| compound | space group | system | method | remark | work function φ [eV] |
|---|---|---|---|---|---|
| (001)-oriented Ti$_{3}$Cu$_{2}$Al$_{4}$ surface | C2/m | slab thickness = 13.5 Å | LDA | - | 4.4 |
| (110)-oriented Ti$_{5}$Ru$_{3}$ surface | P4/mmm | slab thickness = 10.8 Å | HSE06 | - | 4.4 |
| (100)-oriented EuCoGe$_{3}$ surface | I4mm | slab thickness = 4.2 Å | HSE06 | - | 4.1 |
| (001)-oriented Al$_{2}$V$_{2}$O$_{7}$ surface | C2/c | slab thickness = 14.5 Å | PBEsol | - | 4.9 |
| (010)-oriented MnAlSi surface | Pnma | slab thickness = 9.1 Å | LDA | - | 4.3 |
| (0001)-oriented Pd$_{2}$Sn$_{3}$ surface | P6$_{3}$/mmc | slab thickness = 19.5 Å | LDA | - | 4.2 |
| (101)-oriented Ag$_{4}$Cu surface | P4/mmm | slab thickness = 8.4 Å | HSE06 | doubtful | 4.1 |
| (110)-oriented CsVSe$_{3}$ surface | C222$_{1}$ | slab thickness = 12.9 Å | PBEsol | - | 3.7 |
| Ag$_{2}$MoBr$_{6}$ | - | neutral $\mathrm{Ag_{Mo}}$ in a sheet, periodic cell with 36 atoms | HSE06 | - | 6.6 |
| (100)-oriented SrMn$_{2}$C$_{2}$ surface | I4/mmm | slab thickness = 7.1 Å | optB88-vdW | doubtful | 3.5 |
| VPtS$_{4}$ | C2/m | sheet, number of layers: 1 | v2-sregTM | - | 6.1 |
| (100)-oriented SrAg$_{5}$In surface | I$\bar{4}$m2 | slab thickness = 10.8 Å | HSE06 | - | 3.9 |
| (100)-oriented YNbSi surface | P4/nmm | slab thickness = 7.9 Å | SOGGA | - | 3.6 |
| BaMgAu | - | (101) film, film thickness ~12 Å, plane indexed on the ordered lattice | BEEF-vdW | - | 3.6 |
| (001)-oriented TaV$_{2}$Si$_{6}$ surface | C222 | slab thickness = 19.2 Å | OFR2 | - | 4.2 |
| VRu2Zn | Fm-3m | (110) surface, 8.4 Å film | vdW-DF-cx | - | 4.9 |
| BaAu4As2 | C2/m | (100) surface, 12.0 Å film | r2SCAN | - | 3.9 |
| LiFePb$_{2}$O$_{6}$ | - | (010) film, thickness t ≈ 8 Å (ordered-cell indices), Hf substitution at the outermost Pb sites | PBEsol | - | 5.0 |
| IrSb | P63/mmc | (11-20) surface, 10.0 Å film | PBEsol | - | 4.9 |
| YNi4As2 | P42/mnm | (001) surface, 5.6 Å film | SOGGA | - | 4.1 |
| (110)-oriented ScAgZnAl surface | F$\bar{4}$3m | slab thickness = 6.8 Å | optPBE-vdW | - | 4.3 |
| Ti$_{4}$CuZn | - | (110) film, roughly 10 angstroms thick | r2SCAN | doubtful: the cells may be in different spin or electronic states, so their differences needn't come from the stated change | 4.1 |
| Ag$_{2}$Sn | - | (100) film, about 7 Å thick, with zirconium in place of the outermost tin | HSE06 | - | 3.5 |
| (010)-oriented RuNi$_{4}$ surface | Immm | slab thickness = 3.5 Å | BEEF-vdW | - | 5.2 |
| (100)-oriented Au$_{2}$Zn$_{2}$In surface | I4/mmm | slab thickness = 9.2 Å | HSE06 | - | 4.2 |
| Ta$_{2}$Rh$_{2}$In | - | (001) film, film thickness ~8 Å, plane indexed on the ordered lattice | rVV10 | - | 4.8 |
| (100)-oriented HfTiNiSi$_{2}$ surface | I$\bar{4}$m2 | slab thickness = 9.5 Å | optB86b-vdW | - | 4.2 |
| (100)-oriented BaRuP surface | P4/nmm | slab thickness = 8.1 Å | vdW-DF2 | - | 3.4 |
| (100)-oriented LaIrGeN surface | P4/nmm | slab thickness = 6.0 Å | r2SCAN | - | 3.4 |
| (010)-oriented Sn$_{2}$SiGe$_{2}$ surface | C2/m | slab thickness = 7.6 Å | PBEsol | - | 4.3 |
| (100)-oriented YCuBi₂ surface | P4/nmm, #129 | 4.5 Å film | N12 | - | 3.7 |
| (100)-oriented Y$_{2}$ScAu surface | Imm2 | slab thickness = 7.1 Å | r2SCAN | - | 3.2 |